When AlCo<sub>14</sub> (P4<sub>2</sub>/mnm) is calculated with r2SCAN meta-GGA, the magnetization M is 1.68 Bohr magnetons per atom.